Computed values

PET-OMAD-S (machine-learned potential) run on Rb5Cl4I [P4/mmm] finished: ΔEf = -1.8 eV/atom
SevenNet-0 (machine-learned potential) run on Ni3Sn2Bi2 [Cm] finished: ΔEf = -0.1 eV/atom
PBE run on cubic O6 Pb2 Sn1 Ti1 [Fm-3m] finished: ΔEf = -1.8 eV/atom
PBE run on tetragonal Mo1 O6 S1 [P4212] (remark: doubtful: it includes the strain energy of another functional's geometry) finished: ΔEf = -1.0 eV/atom
PW91 run on cubic Au1 Mg1 Sn1 Y1 [F-43m] (remark: doubtful: it includes the strain energy of another functional's geometry) finished: ΔEf = -0.6 eV/atom
PBE run on ZrTa2C3 [C2/c] finished: ΔEf = -0.8 eV/atom
PBE+U run on tetragonal Ni3 O4 Tl1 [I4/m] finished: ΔEf = -0.8 eV/atom
PBE run on tetragonal ordered Hf0.5Zr0.5GeO4 [I-4] (remark: doubtful: it includes the strain energy of another functional's geometry) finished: ΔEf = -2.5 eV/atom